Computed values

Calculations on a surface O atom (bonded to Ga, and to Zn of the adsorbate; 0.7 Å above the adsorbate-free surface's top heavy atom) beside the adsorbed product of the step O-H* + O-ZnEt* → (O)2Zn* + C2H6 (earlier: ZnEt2 binds at O-H and loses Et as C2H6) on amorphous InGaZnO4 with 6.9 OH per nm² (coverage 0.86 per nm²) with r²SCAN on r²SCAN+rVV10 geometries (remark: one small patch, and a learned potential made the glass; the surface is metastable, as it has a lower form; the product may have lower forms) yield a ground-state partial charge on O from Bader analysis of -1.15 e and a Bader charge of O with the core hole (hole charge included) of -0.70 e. With r²SCAN+rVV10, we obtain for the reaction SiH3CH3(g) → SiH3* + CH3* (dissociative adsorption) at neighbouring atoms of two dimers in one row (bare Ge and bare Ge) on H-terminated Si(001)-(2×1) except at the reaction site (in-plane supercell area 2.36 nm²) a ΔZPE‡ (transition state minus adsorbed state) of -0.02 eV, a zero-point vibrational energy (ZPVE) correction to the TS energy, relative to the separated reactants of 0.00 eV, a ZPE correction to the adsorption energy of the unreacted adsorbed state of 0.02 eV and a difference in zero-point energy between the product and the separated reactants (product minus reactants) of 0.03 eV. With binary-encounter-Bethe (BEB) theory on Hartree-Fock orbitals with an ωB97M-V threshold, we obtain for gaseous InCl3(NHMe2) (name: trichloro(dimethylamine)indium) (remark: not checked against measurements) a total electron impact ionisation cross-section at 12 eV of 0.357 Å², a total electron impact ionisation cross-section at 15 eV of 2.63 Å², a total electron impact ionisation cross-section at 20 eV of 7.14 Å², a total electron impact ionisation cross-section at 30 eV of 13.5 Å², a total electron impact ionisation cross-section at 50 eV of 19.0 Å² and a total electron impact ionisation cross-section at 70 eV of 20.3 Å². Calculations on CH2CHCHCHCHCHCC* dissociation to CHCHCHCHCHCHCC* + H* at the (111) surface of copper with harmonic transition-state theory on r²SCAN+rVV10//rev-vdW-DF2 (remark: the same calculation in rev-vdW-DF2 missed its lab check on barriers) yield a 200 °C forward rate constant, log10(k/s⁻¹) of 2.3, a 300 °C forward rate constant, log10(k/s⁻¹) of 4.1, a 400 °C forward rate constant, log10(k/s⁻¹) of 5.3 and a log10 of the reverse rate coefficient in s⁻¹ per surface site at 300 °C, for unit coverages of the reacting species of 5.9. With transition-state theory on optB88-vdW//r²SCAN+rVV10 (no better than guessing on published processes), we obtain for the initial uptake of MoO2Cl2 with no inhibitor on bare tetragonal W2N(001), of the β-Mo2N type versus amorphous HfO2 with 6.7 OH per nm² (gas-phase precursor at a pressure of 10 Pa) (remark: r2SCAN+rVV10 missed its lab check on sticking probabilities; first steps on ideal surfaces, not a film's selectivity; one patch of a glass that a learned potential made; the slab has a lower form; this approach missed its lab check on selectivity; uptake on W2N(001) may be too high) a decades of uptake selectivity, W2N(001) over HfO2, at 250 °C of 0.0, a decades of uptake selectivity, W2N(001) over HfO2, at 400 °C of 0.0 and a decades of uptake selectivity, W2N(001) over HfO2, at 550 °C of 0.1. Calculations on gaseous Mo(NMe2)4 (name: tetrakis(dimethylamido)molybdenum) with ωB97M-V without VV10//ωB97X-D3(BJ) yield a μ_tot of 0.00 D. Calculations on the etch step (*O)2SiF(OH) + HF(g) → (*O)SiF2(OH) + *OH (HF breaking the Si-O back bond) on amorphous SiO2 with an OH coverage of 4.1 nm⁻² (initial Si site coordination: 1 F at 1.59 Å + 3 O at 1.59/1.61/1.63 Å, A_cell = 1.45 nm²) with ωB97M-V//r²SCAN+rVV10 (remark: not checked against measurements; one patch of a glass that a learned potential made; one site of one small amorphous model; the reference surface relaxed to a lower form; the surface is metastable, as it has a lower form) yield an adsorption energy before reaction (negative if bound) of -0.72 eV, an energy change from the separated reactants to the product of -0.38 eV and an energy change of reaction from isolated reactants to product, best site found of -0.69 eV. Calculations on RuH(PF2)2(PF3)/Ru(0001) with r²SCAN+rVV10//rev-vdW-DF2 (remark: the same calculation in rev-vdW-DF2 missed its lab check) yield a formation energy w.r.t. Ru(s) + HF(g) + PH3(g) + H2(g) of -9.15 eV. Calculations on an O atom (bonded to 1 In and 2 Zn; 2.66 Å from the defect) at interstitial H (charge -1; as H on metal; nearest metals In at 1.8 Å, Zn at 1.8 Å, In at 3.0 Å, Zn at 3.1 Å and Zn at 3.2 Å) in amorphous oxide with a metal composition of In:Ga:Zn = 2:1:2 with LAK on r²SCAN geometries (remark: such values missed their lab check; a learned potential made the glass; usually not the lowest form at this charge) yield a ¹⁷O NMR quadrupolar coupling parameter C_Q of 4.77 MHz. Calculations on substitutional tellurium in diamond cubic silicon (Fd-3m, no. 227) (M_tot = 1 μ_B at q = +1, M_tot = 0 μ_B at q = 0) with hybrid DFT (HSE06) (remark: such energies were too low in their lab check) yield a vertical luminescence energy for conduction-band electron capture, initial defect charge +1 of 0.12 eV, a Franck-Condon photoionization energy for electron release from charge 0 of 0.15 eV, a photon energy of vertical emission on hole capture at charge 0, if radiative of 0.99 eV and a vertical valence-band-to-defect transition energy, initial charge +1 of 1.02 eV. Calculations on the gas-phase reaction CH3CCCCH → CH2CCCCH + H with a collision-limit estimate on CCSD(T)//PBE0-D3(BJ) with Lindemann falloff (remark: not checked against measurements) yield a lg(k_upper / s⁻¹) at 300 °C, 100 Pa of N2 of -16.8. Calculations on O-deficient, Yb-doped monoclinic ZrO2 (P21/c), 18.8% of cation sites holding Yb and 4.69% of O sites empty for charge neutrality (σ = 0, single SQS configuration, Zr26Yb6O61) with r²SCAN+rVV10 (remark: the monoclinic phase is strongly distorted) yield an effective coordination of Yb atoms of 6.3, a mean bond length at Yb sites of 2.236 Å, an effective coordination of Zr atoms of 6.4, a mean bond length at Zr sites of 2.133 Å, an effective coordination of O atoms of 3.4 and a mean bond length at O sites of 2.151 Å. Calculations on the gas-phase protolysis MoH2Cp2 + HCl → MoH2CpCl + CpH with ωB97X-D3(BJ) yield a first reactant's reacting Mo–C bond length of 2.22 Å, a Mayer bond order (MBO) of the reactive Mo–C bond in the first reactant of 2.41, a Hirshfeld partial charge on the Mo atom of the first reactant of 0.35 e, a length of the hydrogen–chlorine bond that reacts in the second reactant of 1.28 Å and a Mayer bond order of the reacting H-Cl bond in the second reactant of 0.99. With RPBE at r²SCAN's lattice, we obtain for substitutional zinc on the aluminum site paired with substitutional carbon on the aluminum site in α-alumina (R-3c, no. 167) (charge +2, C1 symmetry, local vibrational mode: the 3rd highest of 3, mostly of atoms other than the defect's C) (remark: its lab check passed, but had no case like this) a ν_harm of 1033 cm^-1. Calculations on the etch step *NH + HBr(g) → Br (on 1 Si) + *NH-H (HBr splitting its H-Br bond; once the site has reacted with 1 HBr) on adsorbate-free β-Si3N4(0001) (A_cell = 1.50 nm²) with RPBE//r²SCAN+rVV10 (remark: not checked against measurements; the surface is metastable, as it has a lower form) yield an E_act (adsorbed reactants → TS) of 0.10 eV, an ETS (relative to separated reactants) of -0.12 eV and an Ea,rev of 1.15 eV. With RPBE ΔSCF on r²SCAN+rVV10 geometries, we obtain for a C atom (in C4H10Ga; bonded to 3 H and C; one of 2 alike) of reacted GaEt3 (split into C4H10Ga (on Co and Si) and C2H5 (on Si)) on adsorbate-free (111) surface of CoSi2 with Si/Co/Si as its top three atomic layers (adsorbed at an areal density of 0.91/nm²) (remark: its lab check passed, but had no case like this; other products may be lower) a C 1s core-level binding energy (CLBE, Fermi-level reference, aligned to one measured peak) of 284.07 eV. With rev-vdW-DF2, we obtain for the dissociation of adsorbed CH2NH2 into adsorbed CH2 and NH2 on the Si-terminated NbSi2(10-12) surface (remark: this method missed its lab check) an activation energy from the adsorbed reactant of 1.29 eV. With HSE06 + Boltzmann transport with a constant mean free path, we obtain for RbAu4In2 (I4/mcm, no. 140) (r²SCAN geometry) (remark: the same calculation in r2SCAN missed its lab check; the mean Hall coefficient's sign depends on the scattering that is assumed; so anisotropic that a polycrystal's value can lie far from the mean) a normal Hall coefficient at 295 K (low field along a, negative for n-type conduction) of -5.04 ×10⁻¹⁰ m³/C, an ordinary weak-field Hall coefficient at 295 K with the field along the c axis (negative for electron-like carriers) of -3.51 ×10⁻¹⁰ m³/C and an ordinary Hall coefficient R0 in the weak-field limit at 295 K, averaged over directions (negative for electron-like carriers) of -4.53 ×10⁻¹⁰ m³/C. Calculations on wurtzite Al0.75Sc0.25N alloyed with Zn and Zr at 4.17% and 4.17% of the cation sites, respectively (σ = 0, single SQS configuration, Al32Sc12Zr2Zn2N48) with r²SCAN+rVV10 yield a volumetric mass density of 3.603 g/cm³, an effective polar phonon frequency perpendicular to the c axis of 606 cm^-1 and an effective polar-mode frequency along the c-axis of 495 cm^-1. With harmonic transition-state theory on rev-vdW-DF2, we obtain for the dissociation of adsorbed SiIOCH3 into adsorbed CH3O and SiI on the Si-terminated TaSi2(10-12) surface (remark: this method missed its lab check on barriers) a log10 of the reverse rate coefficient in s⁻¹ per surface site at 300 °C, for unit coverages of the reacting species of 8.0. With HSE06 on r²SCAN+rVV10 geometries, we obtain for ML NbOCl2 (structure type: NbOI2) (at -2% strain along the halogen-bridged axis with the other axis held, relaxed from a polar start) (remark: not checked against measurements) a S-point valence band edge referenced to the upper vacuum level of -6.728 eV and an EC(Y) − E_vac,top of -4.892 eV. With LAK on r²SCAN geometries, we obtain for an O atom (bonded to 3 In; 3.91 Å from the defect) at interstitial H (charge -1; as H on metal; nearest metals In at 1.8 Å, In at 1.9 Å, In at 3.2 Å, In at 3.3 Å and In at 3.4 Å) in amorphous In2O3 (remark: such values missed their lab check; a learned potential made the glass; usually not the lowest form at this charge; includes a lasting rearrangement of the glass) a ¹⁷O NMR quadrupolar coupling parameter C_Q of 3.64 MHz. Calculations on EtSH adsorbed on amorphous HfO2 with 6.7 OH per nm² (coverage 0.84 per nm², intact) with r²SCAN+rVV10 (remark: one small patch, and a learned potential made the glass) yield a surface deformation energy of 0.13 eV, an adsorbate preparation energy of 0.04 eV, an E_int between the deformed adsorbate and surface of -1.13 eV and a nonlocal vdW term of the adsorption energy of -0.42 eV. With DFT (r2SCAN), we obtain for the polar Pca2₁ phase of ZrO2 with 3.12 cat.% Be and compensating vacancies on 1.56% of O sites (zero external stress, one special quasi-random Zr31BeO63 cell, domain-wall-free switching with interchange of the spacer and polar layers) (remark: not checked against measurements) a ferroelectric switching energy barrier of 25.3 meV per formula unit, an energy difference between the reversed and initial states at fixed dopant positions of -5.4 meV per formula unit and a Ps = ΔP/2 along the c axis of 44.6 μC/cm2.